Within HISS, an isolated sheet of Pt3 Se4 Te2 is found to have a calculated widest gap in the density of states around E_F of 1.698 eV and a calculated occupied-unoccupied gap of 1.698 eV.

Within r²SCAN, Pd1 Ti5 in P2/m is found to have a Debye temperature Θ_D from the average sound velocity of 336.1 K.

The (100) surface plane of Hf1 O1 Ti2 in Cmmm (thickness t = 11.4 Å) was studied in HSEsol+SOC (remark: doubtful: it includes the strain energy of another functional's geometry), where its surface energy γ equals 2.22 J m-2.

C1 Ta2 Zr1 in Cmmm was studied in HSE06 (remark: doubtful: it includes the strain energy of another functional's geometry), where its E_form equals -0.53 eV atom⁻¹.

A neutral Al-on-Zn antisite (AlZn) in Al1 Ca5 Zn2 in Fmmm (32-atom supercell, elemental reference states) was studied in PET-OMat-S (machine-learned potential), where its E_form equals 0.18 eV.

Ru1 Sc1 Ta2 in Immm was studied in PBEsol+DMFT, where its calculated E_gap equals 0.00 eV.

The (11-20) surface plane of In1 Sn2 Te3 in P-3m1 (thickness t = 8.8 Å) was studied in r²SCAN+SOC, where its ionisation energy equals 4.53 eV.

The (11-20) surface of Ru5Pt in P-6m2 (5.4 Å film) was studied in PET-OMAD-S (machine-learned potential), where its surface energy γ equals 3.35 J m-2.

Within HSE06, the (100) surface plane of F5 Fr2 O1 V1 in I4mm (thickness t = 6.3 Å) is found to have a surface energy γ of 0.11 J m-2.

Within HSE06, the (110) surface of Pd8Si2S in C2/m (3.8 Å film) is found to have an electron work function of 4.63 eV.

Cd1 Hg3 S2 Te2 in Cm was studied in r²SCAN, where its density of electronic states g(E) within roughly 0.4 eV on either side of the Fermi level equals 0.078 states/eV per atom.

Within r²SCAN+D3(BJ), a sheet of In4Ga2Te3Se3 in Cm (1 layer) is found to have a cleavage energy E_cl of 0.26 J m-2.

As2 P1 Sc4 Se1 in P4/mmm was studied in MS1, where its volume per atom equals 20.3 Å^3/atom.

Within PET-OMAD-S (machine-learned potential), ordered KI0.5Cl0.5 in P4/mmm is found to have a volume per atom of 37.4 Å^3/atom.

The (100) surface plane of Ag1 Au1 Pd1 Y1 in I-4m2 (thickness t = 6.2 Å) was studied in SevenNet-0 (machine-learned potential), where its surface energy γ equals 0.87 J m-2.

Cr substituting for Mn in Ag4Mn3Te8 in R-3m (1 in 6) was studied in LDA (remark: doubtful: it includes the strain energy of another functional's geometry), where its substitutional energy equals 1.25 eV.

A Ni dopant on a Li site (NiLi) (site 1 of 2) in F6 Li2 Pb1 in R3 (sublattice concentration 1/8) was studied in PBEsol (remark: doubtful: the moment doesn't fit the electron count, so bands are partly filled on this k-mesh), where its M_tot per cell equals 1.593 Bohr magnetons and its maximum atom-resolved spin moment equals 1.593 Bohr magnetons.

Within r²SCAN, the (100) surface plane of Fe1 Pt4 in I4/m (thickness t = 9.2 Å) is found to have a density of electronic states g(E) within roughly 0.2 eV on either side of the Fermi level of 0.975 states/eV per atom, a degree of spin polarisation around E_F of -21.53 % and a maximum atom-resolved spin moment of 3.586 Bohr magnetons.

A Ga dopant on a B site (GaB) in As1 B2 Ir5 Mg2 in P4/mbm (sublattice concentration 1/12) was studied in r²SCAN, where its density of electronic states g(E) within roughly 0.4 eV on either side of the Fermi level equals 0.281 states/eV per atom.

Within PBEsol, Au1 Cu1 O2 in P6_3/mmc (remark: doubtful) is found to have a bulk modulus B of 168 GPa.

B1 Cu1 Sc1 in Cmcm was studied in r²SCAN, where its E_form equals -0.52 eV atom⁻¹.

The (10-10) surface plane of Al4 Fe3 Mn2 in P-3m1 (thickness t = 3.5 Å) was studied in PBEsol, where its net magnetization equals 1.51 μ_B/atom.

Within r²SCAN+rVV10, Nb1 Ni2 Ti1 Zn2 in P-3m1 is found to have an E_form of -0.29 eV atom⁻¹.

Within HSE12, a neutral Ge-site vacancy (VGe) (site 2 of 2) in Ge2 Lu1 O8 Ta1 in I-4 (supercell of 24 atoms) is found to have a calculated widest gap in the density of states around E_F of 3.085 eV, a calculated occupied-unoccupied gap of 3.085 eV, a M_tot per cell of 4 Bohr magnetons and a maximum atom-resolved spin moment of 0.833 Bohr magnetons.